InGaZnO4 with an amorphous structure, O atom (bonded to 2 In, 1 Ga and 1 Zn; 2.92 Å from the defect) at an O vacancy holding one H (charge -1; as H on metal; the missing O was bonded to 1 In, 1 Ga and 1 Zn; nearest metals Zn at 2.0 Å, In at 2.1 Å, Ga at 2.2 Å, Ga at 2.6 Å and Ga at 2.9 Å) by DFT-r2SCAN (remark: such values missed their lab check; a learned potential made the glass; it may ionize in a larger cell; metals trap two of the electrons, and in HSE06 such forms are almost never as stable as charge +1) → electric quadrupole coupling constant C_Q of the O-17 nucleus -1.58 MHz, EFG asymmetry parameter η 0.40